Calculated properties

Compound; Space group; Case; Theory; Remark; Result
MgO; Fm-3m, No. 225; recoiling O atom, PKA bonded to 6 Mg, 184-atom supercell, T = 0 K, recoil about 3° off [211] and 33° from the direction to a bonded neighbor, impact parameter 1.1 Å with the Mg atom 1.8 Å ahead, single trajectory at a PKA energy of 74 eV; PBEsol on r2SCAN geometries; not checked against measurements; stored energy of the relaxed damage 9.32 eV
Si3N4; -; recoiling N atom, β-Si3N4 structure, on a threefold axis, bonded to 3 Si, 182-atom cell at 0 K, kicked along [-0.81 1 -0.19 -0.42], 18° from pointing at a bonded neighbour, on a line that passes 0.6 Å from the Si atom 1.6 Å ahead, one trajectory after a recoil of 32.6 eV; RPBE on r2SCAN geometries; not checked against measurements; stored energy of the relaxed damage 9.23 eV
AlN; P63mc, No. 186; recoiling Al atom, wurtzite structure, bonded to 4 N, 192-atom cell at 0 K, kicked along [0.78 0.11 -0.89 -1], 52° from pointing at a bonded neighbour, on a line that passes 1.0 Å from the Al atom 4.2 Å ahead, one trajectory after a recoil of 42.8 eV; RPBE on r2SCAN geometries; not checked against measurements; stored energy of the relaxed damage 11.13 eV
ordered Si0.5Ge0.5; F-43m, No. 216; recoiling Ge atom, PKA bonded to 4 Si, 144-atom supercell, T = 0 K, recoil about 3° off [-1-1-1] and 3° from the direction to a bonded neighbor, impact parameter 0.1 Å with the Si atom 2.4 Å ahead, single trajectory at a PKA energy of 11.9 eV; PBEsol on r2SCAN geometries; not checked against measurements; stored energy of the relaxed damage 5.76 eV
HfO2; -; recoiling Hf atom, monoclinic baddeleyite structure, axes a < b < c, β = 99°, bonded to 7 O, 192-atom cell at 0 K, kicked about 3° off [100], 33° from pointing at a bonded neighbour, on a line that passes 1.1 Å from the O atom 1.7 Å ahead, one trajectory after a recoil of 14.3 eV; PBEsol on r2SCAN geometries; not checked against measurements; stored energy of the relaxed damage 2.77 eV
SiC; P63mc, No. 186; recoiling Si atom, 4H polytype, PKA on one of the inequivalent sites with 4 C nearest neighbors, 192-atom supercell at 0 K, recoil along [1 -0.01 -0.99 -0.23], 4° from the direction to a bonded neighbor, impact parameter 0.1 Å with the C atom 1.9 Å ahead, single trajectory at a PKA energy of 20.6 eV; RPBE on r2SCAN geometries; not checked against measurements; stored energy of the relaxed damage 10.00 eV
SiO2; -; recoiling Si atom, α-quartz prototype, PKA CN = 4 (O), N = 180 atoms, T = 0 K, v0 along [-0.76 1 -0.24 0.7], 9° to a PKA→neighbor bond, impact parameter b = 0.2 Å for O 1.6 Å downrange, E_PKA = 29.7 eV, single run; PBEsol on r2SCAN geometries; not checked against measurements; stored energy of the relaxed damage 8.46 eV
Al2O3; -; recoiling O atom, corundum, CN = 4 (Al), 190 atoms, 0 K, PKA direction [-0.2 -0.8 1 -0.17], 61° off a PKA-to-ligand vector, impact parameter b = 0.9 Å to Al 3.1 Å ahead; r2SCAN molecular dynamics; not checked against measurements; stored defect energy after relaxation (24.8 eV PKA) 11.40 eV
GaAs; F-43m, No. 216; recoiling As atom, PKA bonded to 4 Ga, 144-atom supercell, 0 K, recoil along [-0.08 -1 -0.75], 33° from the direction to a bonded neighbor, impact parameter 0.6 Å relative to the As atom 4.0 Å ahead; r2SCAN molecular dynamics; not checked against measurements; stored defect energy after relaxation (24.8 eV PKA) 8.22 eV
Ge; Fd-3m, No. 227; recoiling Ge atom, PKA bonded to 4 Ge, 144-atom supercell, T = 0 K, recoil about 3° off [111] and 3° from the direction to a bonded neighbor, impact parameter 0.1 Å with the Ge atom 2.5 Å ahead, single trajectory at a PKA energy of 11.9 eV; RPBE on r2SCAN geometries; not checked against measurements; stored energy of the relaxed damage 4.44 eV
Si2N2O; -; recoiling O atom, single 13.1 eV recoil event, 200-atom sinoite supercell with a > b > c at 0 K, struck atom 2-fold coordinated by Si, momentum tilted approx. 3° from [0-10], at 100° to the direction of a bonded atom; RPBE on r2SCAN geometries; not checked against measurements; stored energy of the relaxed damage 6.70 eV
C; Fd-3m, No. 227; recoiling C atom, PKA bonded to 4 C, 184-atom supercell, T = 0 K, recoil about 3° off [111] and 3° from the direction to a bonded neighbor, impact parameter 0.1 Å with the C atom 1.5 Å ahead, single trajectory at a PKA energy of 35.7 eV; RPBE on r2SCAN geometries; "not checked against measurements; run without spin, though a magnetic state lies lower"; stored energy of the relaxed damage 16.25 eV